SCAN run on PbSn5Te6 [C2/m, no. 12], (010) slab, 20.1 Å film (remark: doubtful: it includes the strain energy of another functional's geometry) finished: surface energy per unit area = 0.31 J m⁻²
HSE06 run on La2Y4Sn3O2 [I4/mmm, no. 139], (101) slab, 13.7 Å film finished: density of states within about 0.2 eV of the Fermi energy = 0.448 states/eV per atom
HSE06 run on ordered In0.8Ga0.2Te0.8Se0.2 [Imm2, no. 44] (remark: doubtful: it includes the strain energy of another functional's geometry) finished: ΔEf = -0.33 eV atom⁻¹
LDA run on ordered Si0.5Ge0.5 [P4122, no. 91], (001) slab, 6.9 Å film, hydrogen-capped finished: conduction band minimum below the vacuum level = 3.37 eV
HSE06 run on ZrFe2OsB2 [Cmmm] finished: calculated band gap = 0.00 eV
HSE06 run on ordered Cd0.5Zn0.5S [P-4m2, no. 115], (100) slab, 5.9 Å film finished: calculated direct band gap = 2.926 eV
LDA run on ordered Mg0.2Zn0.8Se0.2Te0.3S0.5 [Pm, no. 6] (remark: doubtful: it includes the strain energy of another functional's geometry) finished: energy of mixing ΔE_mix (reference states: MgZn4SeTe4 and MgZn4SeS4, both in space group R3m) = 6.487 meV per atom
r²SCAN+SOC run on Zr7As4 [P-1, no. 2], neutral vacancy on the As sublattice (VAs) (site 3 of 4), 44-atom cell finished: density of states within about 0.4 eV of the Fermi energy = 0.678 states/eV per atom
GGA-PBEsol run on epsilon-Co3N, N-site As (AsN), 16.7% As finished: cell parameter a = 4.580 Å, lattice constant c = 4.345 Å, mean dopant-site bond length (CN = 6) = 2.199 Å, relative change in volume per atom = 6.961 %
HSE06 run on ordered InP0.5As0.5 [P4/mmm, no. 123], (110) slab, 11.1 Å film (remark: doubtful) finished: density of states within about 0.2 eV of the Fermi energy = 0.534 states/eV per atom
LDA run on ZrCl2I2 [P2/c, no. 13], neutral Cu in an interstitial position (Cu_{i}), 30-atom cell, from the pure elements (remark: doubtful: it includes the strain energy of another functional's geometry) finished: E_f = 1.22 eV
rVV10 run on InAlS3 [Cmc21, no. 36], 2D sheet, 1 layer finished: cleavage energy Ecl = 0.33 J m⁻²
AM05 run on LaZrPd2 [P4/mmm, no. 123], (110) slab, 7.1 Å film (remark: doubtful: it includes the strain energy of another functional's geometry) finished: surface energy per unit area = 1.23 J m⁻²
HSE06 run on Na2H4InO4Cl [P4/nmm, no. 129] finished: density ρ = 2.718 g/cm^3, mean nearest-neighbour (NN) spacing = 1.411 Å, cell parameter a = 7.878 Å, lattice constant c = 5.203 Å, mean nearest-neighbour (NN) distance of indium for a coordination number of 4 = 2.050 Å
TM run on ordered Ga0.4Al0.6P0.5Sb0.5 [P1, no. 1], neutral vacancy on the P sublattice (VP) (site 1 of 5), 40-atom cell, from the pure elements (remark: doubtful: it includes the strain energy of another functional's geometry) finished: E_f = 3.48 eV
r²SCAN run on α-CuGaO2, Ga-site P (PGa), 14.3% P finished: cell parameter a = 3.012 Å, lattice constant c = 17.23 Å, mean dopant-site bond length (CN = 6) = 2.126 Å, relative change in volume per atom = 3.061 %